{"formula": "copper(II) nitrate (Cu(NO3)2)", "sg": "No. 15", "xc": "constrained RPA (on PBEsol's bands without spin)", "on-site Coulomb repulsion U in the frontier d bands from constrained RPA [eV]": 3.6, "cRPA U/W ratio of the frontier d bands": 2.82, "ratio of the intersite electron-transfer energy cost to the hopping-induced orbital broadening": 2.98}